DFT results

Q: What does DFT-HSE06 give for the ($\mathrm{Li_{i}}$–$\mathrm{N_{O}}$) defect complex in baddeleyite-type HfO$_2$ (remark: N_O–Li_i(+5) may not be converged)?
A: The net spin moment (charge +5) is 1 μB.